Calculated properties

Calculations on a bilayer of WSSe (Se-W-S from the bottom) on WSSe (S-W-Se from the bottom) midway between AbA BcB and AbA CaC stacking (at +4% biaxial strain, sites lettered from the bottom, anions in capitals) with rev-vdW-DF2 (remark: not checked against measurements; sensitive to the choice of valence shells) yield an energy difference ΔE with respect to the AbA BcB stacking order of 17.30 meV per unit cell and an interlayer gap Δz between the interfacial atomic planes of 3.293 Å.
Calculations on a bilayer of H-WSTe (S-W-Te from the bottom) on H-WSTe (Te-W-S from the bottom) in AbA AbA stacking (sites lettered from the bottom, anions in capitals) with rev-vdW-DF2 (remark: not checked against measurements; sensitive to the choice of valence shells) yield an energy difference ΔE with respect to the AbA BcB stacking order of 85.76 meV per unit cell and an interlayer gap Δz between the interfacial atomic planes of 3.604 Å.
Calculations on a bilayer of H-MoSTe (Te-Mo-S from the bottom) on H-MoSTe (S-Mo-Te from the bottom) midway between AbA BcB and AbA CaC stacking (sites lettered from the bottom, anions in capitals) with optB86b-vdW (remark: not checked against measurements; sensitive to the choice of valence shells) yield an energy difference ΔE with respect to the AbA BcB stacking order of 14.82 meV per unit cell and an interlayer gap Δz between the interfacial atomic planes of 3.722 Å.
Calculations on a MoSSe/MoSSe bilayer in AbA AbA stacking whose lower layer has its Se side up and upper layer its Se side down, sequence S-Mo-Se then Se-Mo-S from the bottom (at -4% biaxial strain, sites lettered from the bottom, anions in capitals) with optB86b-vdW (remark: not checked against measurements; sensitive to the choice of valence shells) yield an energy difference ΔE with respect to the AbA BcB stacking order of 55.93 meV per unit cell and an interlayer gap Δz between the interfacial atomic planes of 3.800 Å.
Calculations on a bilayer of H-MoSeTe (Te-Mo-Se from the bottom) on H-MoSeTe (Se-Mo-Te from the bottom) in AbA AbA stacking (sites lettered from the bottom, anions in capitals) with r²SCAN+rVV10 (remark: not checked against measurements) yield an energy difference ΔE with respect to the AbA BcB stacking order of 68.89 meV per unit cell and an interlayer gap Δz between the interfacial atomic planes of 4.286 Å.